hybrid DFT (HSE06) gives In5As2P2Sb (P1) (P1 order with 56% unlike pairs) an energy relative to the P1 order with 67% unlike pairs of 1.449 meV/atom.

HSE06+D3 predicts that HfZr2S5Te (P1) (P1 order with 44% unlike pairs) has an energy relative to the P1 order with 67% unlike pairs of -0.109 meV/atom.

hybrid DFT (HSE06) predicts that AgCuGa2Te3Se (Cm) (remark: doubtful: it includes the strain energy of another functional's geometry) has an energy relative to the P1 order with 67% unlike pairs of 20.43 meV/atom.

DFT-PBEsol predicts that Ag2CdGeTe3S (Cm) (Cm order with 67% unlike pairs) has an energy relative to the P1 order with 67% unlike pairs of 3.183 meV/atom.

r2SCAN+SOC predicts that MgIn2SeSTe2 (Cm) (remark: doubtful: it includes the strain energy of another functional's geometry) has an energy relative to the P1 order with 67% unlike pairs of 11.71 meV/atom.

MACE-MPA-0 (machine-learned potential) gives Ag2InGaSeTe3 (Cm) (Cm order with 67% unlike pairs) an energy relative to the P1 order with 67% unlike pairs of 13.57 meV/atom.

hybrid DFT (HSE06) predicts that Zn5Te2SSe2 (P1) (P1 order with 39% unlike pairs) has an energy relative to the P1 order with 67% unlike pairs of 1.370 meV/atom.

DFT-PBEsol gives CuAgAl2S3Te (Pm) an energy relative to the P1 order with 67% unlike pairs of 67.80 meV/atom.

PBEsol+D3 gives BeCu2SiTeSe3 (Pm) (remark: doubtful: it includes the strain energy of another functional's geometry) an energy relative to the P1 order with 67% unlike pairs of 110.2 meV/atom.

DFT-PBEsol gives CuAgAl2S2Te2 (P1) (P1 order with 58% unlike pairs) an energy relative to the P1 order with 67% unlike pairs of 17.28 meV/atom.

rev-vdW-DF2 predicts that Zr3S2Te2Se2 (P1) (P1 order with 40% unlike pairs) has an energy relative to the P1 order with 67% unlike pairs of -0.793 meV/atom.